Simulation summary

MoGa2Si (Cmcm) was studied in r2SCAN meta-GGA, where its energy of formation equals -0.23 eV per atom. Within r2SCAN meta-GGA, Sc2PtAl (Fm-3m) is found to have an energy of formation of -0.85 eV per atom. Within r2SCAN meta-GGA, germanium nitride (Ge3N4) (Pmn21) is found to have an energy of formation of -0.07 eV per atom. When Ge3N4 (phase not stated) is measured, the formation enthalpy is -0.0967 eV/atom (298 K). Tb2Mn2O5 (Cm) was studied in r2SCAN meta-GGA, where its energy of formation equals -2.85 eV per atom.